At the r²SCAN+rVV10 level, InSn2Bi (P4/mmm, tetragonal) shows a ΔEf of 0.14 eV per atom.
At the r2SCAN level, NdAg2Si2 (I4/mmm) shows a ΔEf of -0.47 eV per atom.
According to r2SCAN, La2Y3Co (P-1) has a ΔEf of 0.04 eV per atom.
According to r2SCAN, Sc6VO12 (R-3, rhombohedral) has a ΔEf of -3.43 eV per atom.
According to r²SCAN+rVV10, CH4O2N2 (P2_12_12_1, orthorhombic) has a ΔEf of -0.63 eV per atom.
According to r2SCAN, ZrAu9 (C2/m, monoclinic) has a ΔEf of -0.21 eV per atom.
At the r2SCAN level, Y3ScGa2 (Ibam, orthorhombic) shows a ΔEf of -0.50 eV per atom.
According to r²SCAN+rVV10, Cs2K2HgSb2 (R-3m, rhombohedral) has a ΔEf of -0.55 eV per atom.
At the r2SCAN level, Cr2CoNi6 (Fmmm) shows a ΔEf of 0.07 eV per atom.
At the r²SCAN+rVV10 level, Na3In3GeI8 (R-3m, rhombohedral) shows a ΔEf of -0.81 eV per atom.
At the r2SCAN level, Nb2AlB6 (P6/mmm, hexagonal) shows a ΔEf of -0.51 eV per atom.
According to r²SCAN+rVV10, SrCa2Br6 (C2/m) has a ΔEf of -2.32 eV per atom.